[PBEsol on HSE06 geometries] HfO2 [Pca21], F on O's site next to La on Hf's site, charge +1, spin 1/2, on the O site with 3 Hf at a mean 2.10 Å, about C1 symmetry, nucleus: Hf with 7 O at 2.01 to 2.33 Å, 2.09 Å from the atom with the most spin (remark: a lower, rearranged state exists; the electron may be partly the host's own): local spin population from Voronoi analysis = -0.006 electrons
[r2SCAN on HSE06 geometries] 4H-SiC, complex of oxygen in an interstitial position and a sulfur substitutional on carbon, 4H polytype, charge +1, spin 1/2, on the quasi-cubic site of C, about C1 symmetry, nucleus: C with 3 Si at 1.80 to 1.90 Å, with the most spin (remark: this charge is never the stable one): local spin population from Voronoi analysis = 0.612 electrons